formula & system & theory & contribution of tantalum 5d atomic orbitals to the molecular orbital holding the excess electron in the relaxed anion [%] & contribution of chlorine 3p atomic orbitals to the molecular orbital holding the excess electron in the relaxed anion [%] & contribution of carbon 2p atomic orbitals to the molecular orbital holding the excess electron in the relaxed anion [%] & contribution from outside the free atoms' occupied shells to the extra electron's orbital in the optimised anion [%] & excess-electron orbital RMS radius (optimised anion) [Å] \\
\hline
gaseous TaCl4(Me-amd) & name: tetrachloro(N,N'-dimethylacetamidinato)tantalum & ωB97M-V//ωB97X-D3(BJ) & 69 & 17 & 8 & 5 & 1.8 \\